## Cd₂Hg₃S₃Se₂ in Imm2, -1.2% biaxial strain in the (001) plane
Stillinger-Weber (force field) results
elastic strain energy: 2.057 meV per atom
average in-plane stress (tensile positive): -1.068 GPa

## BaSrCa2Sb2O in I4mm, -3.6% biaxial strain in the (001) plane
PBEsol results
elastic strain energy: 26.60 meV per atom
average in-plane stress (tensile positive): -4.389 GPa

## Cs₂NaRhF₆ in Fm3̄m, +3% biaxial strain in the (001) plane
PBEsol results
elastic strain energy: 5.557 meV per atom
average in-plane stress (tensile positive): 1.685 GPa

## NaBrF₂ in P6₃/mmc, -1.5% uniaxial strain along [0001]
PBEsol results
elastic strain energy: 0.682 meV per atom
tension-positive uniaxial stress: -0.783 GPa

## Mg6TiO8 in Fm-3m, -1.5% uniaxial strain along [001]
LDA results
elastic strain energy: 1.618 meV per atom
tension-positive uniaxial stress: -3.669 GPa

## SrTa₂S₅O in Cm, +2% uniaxial strain along [001], other dimensions held
PBEsol results
elastic strain energy: 1.290 meV per atom
tension-positive uniaxial stress: 0.948 GPa

## antiperovskite Sr₃SnO, -1.2% biaxial strain in the (001) plane
MACE-MPA-0 (machine-learned potential) results
elastic strain energy: 2.516 meV per atom
average in-plane stress (tensile positive): -1.253 GPa

## MgSbO₂F in P2₁/m, +2% uniaxial strain along [001]
r2SCAN+rVV10 results
elastic strain energy: 1.427 meV per atom
tension-positive uniaxial stress: 1.748 GPa

## In₂C₃N₆ in C2/m, +3% uniaxial strain along [100]
r2SCAN+D4 results
elastic strain energy: 1.910 meV per atom
tension-positive uniaxial stress: 1.712 GPa

## Pb3SnS4 in R-3m, +2.4% biaxial strain in the (0001) plane
BEEF-vdW results
elastic strain energy: 7.243 meV per atom
average in-plane stress (tensile positive): 1.772 GPa

## CdS in P4₂/mnm, -1.2% uniaxial strain along [110]
r2SCAN results
elastic strain energy: 0.485 meV per atom
tension-positive uniaxial stress: -0.482 GPa

## B1 SrO, -1.6% biaxial strain in the (001) plane
PET-OMat-S (machine-learned potential) results
elastic strain energy: 5.406 meV per atom
average in-plane stress (tensile positive): -3.197 GPa